First-principles data

When LiRuIn2 (Fm-3m) is calculated with DFT (r2SCAN), the interband imaginary permittivity ε″ at 0.5 eV is 40, the interband imaginary permittivity ε″ at 0.75 eV is 36, the interband imaginary permittivity ε″ at 1 eV is 20, the interband imaginary permittivity ε″ at 1.25 eV is 18, the interband imaginary permittivity ε″ at 1.5 eV is 18 and the interband imaginary permittivity ε″ at 2 eV is 13. When Ca4Ni3Zn (Pmm2) is calculated with DFT (r2SCAN), the interband imaginary permittivity ε″ at 3 eV is 8.0 and the interband imaginary permittivity ε″ at 5 eV is 2.7. We ran DFT (r2SCAN) on Pd3Zn (Pmmn) and found that its interband imaginary permittivity ε″ at 3 eV is 11 and its interband imaginary permittivity ε″ at 5 eV is 5.6. We ran DFT (r2SCAN) on silver(I) telluride (Ag2Te) (Pmmn) and found that its interband imaginary permittivity ε″ at 3 eV is 11 and its interband imaginary permittivity ε″ at 5 eV is 9.1.